Simulation summary

formula; space group; case; method; remark; H-In bond distance at the defect in the 64-site cell with one k-point [Å]; mean S–In distance over 3 neighbors of the defect S atom in a 64-site cell with one k-point [Å]; total spin magnetic moment [μB]
zinc-blende InP; F-43m; pair made of S at the P position and a H interstitial, 0 charge state, C_3v configuration; r2SCAN; the structure may be metastable in r2SCAN; 1.874; 2.584; 0